Simulation summary

single Rh-for-Si substitution in the top atomic plane of the Mo/Si-terminated tetragonal MoSi₂(110) slab / r2SCAN+rVV10 on rescaled rev-vdW-DF2 geometries (remark: the same calculation in rev-vdW-DF2 missed its lab check on pure metals) / Rh_Si defect formation energy with chemical potentials from solid Rh and solid Si: -0.29 eV / ΔE_seg (this site minus the equivalent site at 4.5 Å depth): -3.07 eV
indium zinc oxide (amorphous, 1 In per 3 Zn), O atom (neighbours Zn at 1.96 Å (which has 4 O), Zn at 2.01 Å (4 O), Zn at 2.03 Å (4 O), In at 2.14 Å (5 O)), defect-free, quenched sample 7 / r2SCAN ΔSCF (remark: not checked against measurements; a learned potential made the glass) / O 1s BE shift vs. mean O BE of the defect-free film: 0.51 eV
N on Si's site near the interface of pseudomorphic Si0.75Ge0.25 on Si(001), 2.4 Å into the Si0.75Ge0.25 from interface 1, at a site bonded to 4 Si / hybrid DFT (HSE06) (remark: one site in one model) / total spin moment in charge state -1: 0.00 Bohr magnetons / shortest bond length of the N atom, to Si, charge state -1: 1.811 Å / IAO atomic charge of N for the defect in charge state -1: -0.99 e
bare Si(100), with buckled dimers (p(2×2)), Cl atom (bonded to Mo) of intact adsorbed MoCl5, coverage 0.85 per nm² / HSE06 ΔSCF on r2SCAN+rVV10 geometries (remark: not checked against measurements; may be in another magnetic state; at best metastable, as a reacted form is lower; less sure, as electrons probably drifted into a level that the hole pulls down) / Cl 2p3/2 BE shift (reference: Cl attached to H in HCl vapor): -3.68 eV
aqueous [RuBr2(H2O)4]⁺, octahedral, doublet / ωB97M-V/SMD//B3LYP-D4 with no outer waters / ε_HOMO: -9.337 eV / ε_LUMO (orbital may be diffuse): -1.587 eV / continuum solvation free energy ΔG_solv: -364.3 kJ mol⁻¹ / dipole moment μ about the centre of mass: 14.19 D
diamond-cubic Ge, substitutional N impurity complexed with a substitutional C impurity (N_Ge–C_Ge), net spin 0 μB at charge -1 and 1 μB at charge -2, in a metastable form at charge -1 / HISS (remark: it has rearranged away from the named sites; one charge is never the lowest (negative U); such values missed their lab check) / PL FWHM (0 K, electron capture, initial charge -1): 0.09 eV / emission FWHM at 0 K for hole capture in charge state -2: 0.07 eV
amorphous In-Ga-Zn-O (In:Ga:Zn = 10:1:1), O atom (bonded to 3 In; to 3 In and 1 Ga without the defect; 2.04 Å from the defect) at an O vacancy (charge +2; the missing O was bonded to 2 In and 2 Zn; nearest metals Zn at 2.2 Å, In at 2.3 Å, In at 2.5 Å, Zn at 2.5 Å and In at 3.4 Å) / LAK on r2SCAN geometries (remark: such values missed their lab check; a learned potential made the glass) / ¹⁷O QCC (C_Q): 5.18 MHz
Si₃H₈* → SiH₃SiH₂SiH₂* + H* on the Ni-terminated (100) surface of δ-Ni₂Si (b < a < c setting) with 2.9 PF₃/nm² preadsorbed, 1.05 nm² cell / rev-vdW-DF2 (remark: this method missed its lab check on clean surfaces' barriers; the layer rearranges into a higher form than its reference, and a lower one may exist) / Ea,app (from the gas-phase reactant): -3.00 eV / ETS(covered) − ETS(clean), both relative to the gas phase: 0.47 eV
Al dopant on the Hf site at the 180° (010) domain wall in orthorhombic Pca2_1 HfO₂, with the tetragonal pattern kept and the polar layers in register, at -1% biaxial strain across the polar axis, charge -1, defect at (0, 0, 0) of the non-polar parent's cell, one defect per 53 Å² of wall, wall moving with oxygen staying in its cation tetrahedron / PBEsol on r2SCAN+rVV10 geometries (remark: not checked against measurements) / pristine-wall migration barrier for the same area of wall: 0.182 eV
AlP (space group F-43m) doped with 3.8×10²⁰ cm⁻³ Si occupying 1.56% of the P sublattice, periodic array of neutral dopants, at the undoped r2SCAN lattice, site symmetry -43m / DFT (r2SCAN) (remark: not checked against measurements; another form is close in energy, and other methods may prefer it) / average distance from Si to its nearest neighbors: 2.425 Å / Si offset from the regular lattice position: 0.00 Å / total magnetization per dopant atom: 0.97 Bohr magnetons / mean undoped-host bond length at the substitution site: 2.372 Å / mean stress-free linear lattice strain: 0.077 % / linear lattice strain per unit dopant concentration: 2.02 Å^3
elementary step Al(CH₃)₃Br* → Al(CH₃)₃* + Br* on D0₂₃-type ZrAl₃(110) with Al termination / rev-vdW-DF2 (remark: this method puts whole depositions too far uphill) / ΔE_rxn (species adsorbed separately): -0.73 eV
MoO₂Cl₂* dissociation into MoO₂Cl* and Cl* on Si-terminated Mo₃Si(110) with 17.7 preadsorbed Mo atoms per nm², 1.35 nm² cell / optB88-vdW//rev-vdW-DF2 (remark: the same calculation in rev-vdW-DF2 missed its lab check on clean surfaces' barriers; the clean surface's value is doubtful) / ETS(covered) − ETS(clean), both relative to the gas phase: -4.64 eV